DFT results

According to r2SCAN meta-GGA, Al₂BLaTc₂ in P4/mmm has a magnetic moment at the Tc site of 0.11 μB.

According to r2SCAN meta-GGA, F₆KNaNb in C2/c has a calculated direct band gap of 0.80 eV.

According to r2SCAN meta-GGA, V5Mn4Ga in P4/mmm has a number of electrons in occupied 3d states per V atom of 3.9, a barycentre of the filled part of the V 3d band referenced to the Fermi energy of -1.84 eV, a number of electrons in occupied 3d states per Mn atom of 5.8, a barycentre of the filled part of the Mn 3d band referenced to the Fermi energy of -2.44 eV, a number of electrons in occupied 4s states per Ga atom of 1.2 and a barycentre of the filled part of the Ga 4s band referenced to the Fermi energy of -7.09 eV.

At the r2SCAN meta-GGA level, F₂OZn₂ in Ibam shows an average electron effective mass of 0.36 m₀.

In the lab, MgFe2O4 (Fd-3m) shows a magnetic anisotropy constant of -0.004 MJ/m³. According to r²SCAN with spin–orbit coupling, magnesium ferrite in Cmcm has a magnetocrystalline anisotropy K of 0.76 MJ/m³ and a magnetic anisotropy ΔE of 0.16 meV per magnetic atom.

At the HSE06 hybrid DFT level, Ac₂Ba₂Mn₄O₁₁ in Cmmm shows a calculated energy gap of 1.50 eV.

According to r2SCAN meta-GGA, Pd₃SiY₄ in Pmm2 has a NN Pd–Si separation of 2.69 Å, a NN Pd–Pd separation of 2.80 Å and a NN Y–Pd separation of 2.96 Å.

At the HSE06 hybrid DFT level, CrF₃·2H₂O in P2₁/c shows a largest unsigned sphere-projected magnetic moment among chromium sites of 2.42 μB.

According to r2SCAN meta-GGA, B₂Ir₂LaRh in Cmmm has a ħω_p (intraband, unscreened) of 4.37 eV, a smallest eigenvalue of the unscreened plasma frequency tensor of 3.35 eV, a ħω of the lowest plasmon of 13.48 eV, a solar energy absorption of an opaque layer of 46 %, a daylight transmission at 10 nm thickness of 26 % and a spectral width of the indefinite-permittivity range of 0.00 eV.

At the r2SCAN meta-GGA level, BiNaO₈SeW in I4̄ shows a number of electrons in occupied 4p states per Se atom of 1.4, a mean energy of the filled selenium 4p states measured from the valence band edge of -5.73 eV, a number of electrons in occupied 2p states per O atom of 4.9 and a mean energy of the filled oxygen 2p states measured from the valence band edge of -2.31 eV.

According to r²SCAN+U shifted to the HSE06 gap, Co₂LiO₄ in C2/c has a RI (long-wavelength limit) of 2.52, an electronic part of the relative permittivity (εel) of 6.37, a n at 589 nm of 2.77, a long-wavelength Δn of 0.159, a Δn at 589 nm of 0.239 and a direct optical absorption onset E_onset at 1 μm⁻¹ of 2.68 eV.

According to r2SCAN meta-GGA, RbCON₄H in P1̄ has a r2SCAN band gap without spin-orbit coupling of 4.16 eV.

According to HSE06 hybrid DFT, C11H12OS2 in P-1 has a calculated energy gap of 3.12 eV.

According to r2SCAN meta-GGA, CuIrZn₃ in C2/m has a L* of 79, a CIE a* of 0.00, a CIE 1976 b* coordinate of 4 and a chroma C* of 4.

At the r2SCAN meta-GGA level, AlPd₃Zr₂ in P6₃/mmc shows a NN Pd–Al separation of 2.57 Å and a NN Zr–Pd separation of 2.94 Å.

According to HSE06 hybrid DFT, AlF₆Fe in R3̄ has a calculated direct band gap of 5.62 eV.

According to r2SCAN meta-GGA, Pd12Au6Sb in R-3 has a NN Pd–Au separation of 2.80 Å, a NN Pd–Pd separation of 2.80 Å and a NN Pd–Sb separation of 2.80 Å.

At the r2SCAN meta-GGA level, IrNb₄Ru₄ in I4/mmm shows a reflectivity (450 nm) of 60 %, a reflectivity (550 nm) of 59 %, a reflectivity (633 nm) of 60 % and a reflectivity (650 nm) of 61 %.

At the r2SCAN meta-GGA level, La₂NO in P3̄m1 shows a reflectivity (450 nm) of 19 %, a reflectivity (550 nm) of 20 %, a reflectivity (633 nm) of 22 % and a reflectivity (650 nm) of 23 %.

According to r2SCAN meta-GGA, ZrTiSi2 in Pmn21 has a number of electrons in occupied 4d states per Zr atom of 3.3, a barycentre of the filled part of the Zr 4d band referenced to the Fermi energy of -2.40 eV, a number of electrons in occupied 3d states per Ti atom of 3.1, a barycentre of the filled part of the Ti 3d band referenced to the Fermi energy of -1.93 eV, a number of electrons in occupied 3p states per Si atom of 2.9 and a barycentre of the filled part of the Si 3p band referenced to the Fermi energy of -3.85 eV.

According to r²SCAN+rVV10, RbSb2F7 in P21/c has an average Bader volume of Rb of 24.8 Å^3, an average Bader volume of Sb of 19.4 Å^3 and an average Bader volume of F of 15.0 Å^3.

At the r²SCAN+rVV10 level, C5H9N3 in P21/c shows a NN H–N separation of 1.04 Å, a NN C–H separation of 1.09 Å and a NN C–N separation of 1.30 Å.

At the r2SCAN meta-GGA level, Ba₂IrO₄ in I4/mmm shows an interband part of Im ε(ω) at a photon energy of 0.5 eV of 0.11, an interband part of Im ε(ω) at a photon energy of 0.75 eV of 0.01, an interband part of Im ε(ω) at a photon energy of 1 eV of 0.00, an interband part of Im ε(ω) at a photon energy of 1.25 eV of 0.04, an interband part of Im ε(ω) at a photon energy of 1.5 eV of 0.13 and an interband part of Im ε(ω) at a photon energy of 2 eV of 0.46.

According to r²SCAN+U, Rb4MnF6 in R-3c has a saturation magnetic polarisation Js of 0.27 T.